Calculated properties

When a neutral aluminum antisite on the platinum site in Al4CuPt [I422, #97] (24-atom cell, μi = μi(pure element)) is calculated with LAK (remark: doubtful: it includes the strain energy of another functional's geometry), the E_f is 2.49 eV. We ran DFT-LDA on a neutral Sb-on-Te antisite (next to 3 Ga) in Ge2SbGaTe5 [P3m1] (36-atom cell, from the pure elements) (remark: doubtful: it includes the strain energy of another functional's geometry) and found that its E_f is 0.66 eV. We ran DFT (PBEsol) on a neutral Cu vacancy in CuAl5 [Cmmm] (36-atom cell, Al-rich) and found that its E_f is 0.77 eV. When a neutral oxygen vacancy (site 2 of 4) in HfZr2SiO8 [Cmm2, #35] (24-atom cell, μi = μi(pure element)) is calculated with r2SCAN meta-GGA (remark: doubtful: it includes the strain energy of another functional's geometry), the E_f is 7.08 eV.